First-principles data

Task: estimate the HISS + transition-state theory with r2SCAN prefactors result for V_O in a-InGaZnO₄ (cooling rate 270 K/ps) (168-atom cell, configuration 1) (remark: a learned potential made the glass; not checked against measurements; corrected for the glass's own relaxation).
Answer: log10 of the diffusivity's Arrhenius prefactor in cm²/s (charge +2, 100 to 400 °C) -0.7

Q: What does r²SCAN give for an O atom (bonded to 4 In at 2.00 to 2.53 Å) in In₂O₃ in the amorphous state (defect-free, melt-quenched sample 6) (remark: such values missed their lab check; a learned potential made the glass)?
A: The quadrupole coupling C_Q of ¹⁷O is 3.75 MHz and the field-gradient asymmetry η is 0.24.

Task: estimate the r²SCAN result for osmium diffusion by exchange with a vacancy in TiN (titanium(III) nitride) (space group Fm3̄m, cubic) (substituting for N, as a complex with a vacant N site) (remark: this method missed its lab check).
Answer: activation energy of diffusion at a fixed vacancy concentration 2.44 eV

Q: What does HSE06 give for the H-decorated V_N near the interface between Si₃N₄ and the polar Al₀.₂₅Ga₀.₇₅N surfaces (1.4 Å deep in a-Si₃N₄ on N-face Al₀.₂₅Ga₀.₇₅N (0001̄), interface 2) (remark: one site in one model; the passivant doesn't stay bonded at the defect; its depth differs with its charge; not checked against measurements)?
A: The passivation reaction energy (negative if exothermic) exchanging atoms with H2 molecules (Fermi level at mid-gap of Al0.25Ga0.75N) is -1.80 eV.

Q: What does r²SCAN give for Be/Zr co-substituted GaN in the layered hexagonal phase, kept flat, with cation-site fractions of 25% and 25%, respectively (stress-free, Ga₂₄Be₁₂Zr₁₂N₄₈ SQS supercell, one configuration) (remark: not checked against measurements)?
A: The lattice constant a is 3.317 Å and the lattice constant c is 4.776 Å.

Task: estimate the r2SCAN-D4/SMD//B3LYP-D4 with no outer waters result for the substitution step from [RuO(OH)₄] + H₃PO₄ to [RuO₂(H₂PO₄)(OH)(H₂O)] + H₂O in water (ligand, in any protonation state: phosphate) (remark: not checked against measurements, and ωB97M-V/SMD's mean absolute error on binding constants is 9.3 log units; a closed shell was kept, though an open one is lower).
Answer: log10 of the equilibrium constant at 25 °C -2.9

Task: estimate the HSE06 ΔSCF on r2SCAN geometries result for an In atom (neighbours O at 2.13, 2.15, 2.21, 2.22 and 2.28 Å; H at 1.93 Å; nearest metal Zn at 3.13 Å; 1.92 Å from the defect) at an O vacancy holding one H (charge +1; as H on metal; the missing O was bonded to 3 In; nearest metals In at 1.9 Å, In at 2.3 Å, In at 2.6 Å, Zn at 3.3 Å and Zn at 3.3 Å) in amorphous In-Zn oxide (In:Zn = 1:1) (remark: not checked against measurements; a learned potential made the glass; includes a lasting rearrangement of the glass; without the cell's charged background, about 0.2 eV higher per unit of positive charge).
Answer: core-level In 3d binding-energy shift (relative to its element's mean in the defect-free film) -0.12 eV

Q: What does r²SCAN give for a Ga atom (bonded to 4 O; 3.96 Å from the defect) at an O vacancy holding one H (charge -1; as H on metal; the missing O was bonded to 3 In and 1 Ga; nearest metals Ga at 2.0 Å, In at 2.3 Å, In at 2.3 Å, In at 2.4 Å and Ga at 2.8 Å) in non-crystalline In–Ga–Zn oxide with [In]:[Ga]:[Zn] = 2:3:1 (remark: such values missed their lab check; a learned potential made the glass; it may ionize in a larger cell; metals trap two of the electrons, and in HSE06 such forms are almost never as stable as charge +1; includes a lasting rearrangement of the glass)?
A: The quadrupole coupling C_Q of ⁷¹Ga is 18.4 MHz and the field-gradient asymmetry η is 0.62.